{"compound": "wurtzite OZn", "system": "biaxially strained by +1.6% in the (11-20) plane, cell otherwise fixed", "experiment": "unstrained OZn (P63mc): band gap 3.44 eV", "method": "DD-r²SCANH", "calculated bandgap [eV]": 2.6}